Simulation summary

1. Ta$_2$NbSi$_6$ [C222]: DFT (PBE) volume 14.7 Å³/atom
2. Ga$_6$P$_5$N [P31m]: DFT (PBE) bulk modulus K 86 GPa
3. YNbSe$_4$ [P2/m], 2D slab, 1-layer-thick film: optB88-vdW (remark: doubtful: it includes the strain energy of another functional's geometry) ΔE$_f$ -1.07 eV per atom
4. SrAlSi [P-6m2], (11-20) surface, 6.4 Å film: WC (remark: doubtful) workfunction 3.55 eV
5. SnPb$_3$S$_2$Se$_2$, 2D slab: hybrid DFT (HSE06) (remark: doubtful) valence band maximum below the vacuum level 4.57 eV
6. 3R-MoSSe, 2D slab, 2 monolayers: optB86b-vdW computed smallest valence-to-conduction band gap at the same k-point 1.153 eV
7. CuPt-ordered InGaSb2 [R3m]: DFT-LDA volume 30.7 Å³/atom
8. SnSi$_2$Ge$_3$ [Cm]: DFT (PBEsol) (remark: doubtful) Voigt–Reuss–Hill shear modulus 44.36 GPa, E$_{VRH}$ 109.3 GPa, Poisson's ratio ν$_H$ in the Hill approximation 0.232, empirically estimated Vickers hardness 6.699 GPa
9. Sn2Ge2Se3S, sheet: DFT-LDA (remark: doubtful) CBM depth below vacuum 4.05 eV
10. PdAg3 [I4/mmm], (100) surface, 10.3 Å film: revPBE workfunction 4.32 eV
11. SrGe2 [P-3m1], (11-20) surface, 6.2 Å film: DFT (r2SCAN) (remark: doubtful: the cell may not be fully relaxed) workfunction 3.51 eV
12. zinc blende cadmium oxide, (110) face, 9.0 Å slab: DFT (PBE) CBM depth below vacuum 5.08 eV
13. ordered CdTe$_{0.25}$S$_{0.75}$ [Pm$\bar{3}$m]: DFT (r2SCAN) ΔE$_f$ -0.55 eV per atom
14. ordered PtGe$_{0.5}$Si$_{0.5}$ [Pm], substitutional Sb on the Ge site ($\mathrm{Sb_{Ge}}$) (site 4 of 4), sublattice concentration 1/8: DFT (r2SCAN) substitutional energy 0.94 eV
15. Fe$_3$Co$_2$Al [P4/mmm], (110) face, 3.9 Å slab: DFT (PBEsol) electronic density of states near the Fermi level (within about 0.2 eV) 0.842 states/eV per atom, spin polarization around the Fermi energy -43.31 %, maximum local spin moment 2.794 μ_B
16. ordered Hf$_{0.5}$Zr$_{0.25}$Ti$_{0.25}$O$_2$ [P$\bar{4}$2m]: DFT (PBE) static ε$_r$ 32.2
17. Al2PAs [R3m], (11-20) surface, 7.9 Å film: PBE0@PBE computed smallest valence-to-conduction band gap at the same k-point 2.907 eV
18. Pb5S4Te [I4/m], (110) surface, 20.1 Å film: HSE06@PBE valence band maximum below the vacuum level 4.48 eV
19. RhAl$_3$ [P$\bar{6}$m2], (11$\bar{2}$0) face, 5.8 Å slab: DFT (PBEsol) electronic density of states near the Fermi level (within about 0.2 eV) 0.530 states/eV per atom
20. Co3Fe2Ni [Pmm2]: DFT (r2SCAN) electronic density of states near the Fermi level (within about 0.4 eV) 0.820 states/eV per atom, spin polarization around the Fermi energy -69.39 %, maximum local spin moment 2.862 μ_B
21. ordered LaAl$_{1.5}$In$_{0.5}$ [Pmm2]: DFT (PBEsol) electronic density of states near the Fermi level (within about 0.4 eV) 0.557 states/eV per atom
22. Pt$_5$Cu$_3$Al$_2$ [C2/m], substitutional Co on the Pt site ($\mathrm{Co_{Pt}}$) (next to 6 Cu and 6 Pt), sublattice concentration 1/15: DFT (PBEsol) a-axis length 4.790 Å, b lattice parameter 13.81 Å, lattice parameter c 4.438 Å, mean distance between the dopant and its 12 nearest neighbours 2.632 Å, change in cell volume per atom -1.116 %
23. marcasite iron ditelluride [Pnnm], (001) face, 9.7 Å slab: DFT (PBE) (remark: doubtful) average nearest-neighbor distance 2.467 Å, distance between the top and bottom atomic planes of the slab 7.875 Å, smallest interatomic separation 2.404 Å
24. perovskite MgGeO3 [Pnma], (001) surface, 9.9 Å film: LAK (remark: doubtful: it includes the strain energy of another functional's geometry) surface energy γ 1.44 J/m^2
25. Sn3GeSb4 [P-3m1]: PET-OMAD-S (machine-learned potential) bulk modulus K 55 GPa
26. ordered Hg$_{0.5}$Zn$_{0.5}$S$_{0.5}$Se$_{0.5}$ [R3m], (11$\bar{2}$0) face, 4.1 Å slab: DFT (r2SCAN) (remark: doubtful: it includes the strain energy of another functional's geometry) surface energy γ 0.25 J/m^2
27. ordered In$_{0.5}$Ga$_{0.25}$Al$_{0.25}$N [I$\bar{4}$], substitutional Zn on the Ga site ($\mathrm{Zn_{Ga}}$), sublattice concentration 1/4: DFT (PBE) computed HOMO-LUMO gap 0.000 eV
28. Ga4Sb2AsP [P-42m]: LAK CBM effective mass 0.04 m_0
29. ordered In$_{0.4}$Al$_{0.6}$As [Cm], neutral In monovacancy ($\mathrm{V_{In}}$), 30 atoms/cell: HSE03 (remark: doubtful) total magnetization of the cell 0.000 μ_B, maximum local spin moment 0.000 μ_B
30. Ge$_2$WCrTe$_6$ [R3], 2D slab, 1-layer-thick film: PBE+D3(BJ) workfunction 4.52 eV
31. Nb$_2$Mo$_3$ [C2/m]: DFT (PBEsol) Debye characteristic temperature from elastic data 416.7 K; vs experiment: Nb0.4Mo0.6 (alloy, bcc, Im-3m): Debye temperature 429 K (calorimetric)
32. InBi (indium bismuthide) [P4/nmm], (100) face, 9.9 Å slab: PET-OMAD-S (machine-learned potential) surface energy γ 0.44 J/m^2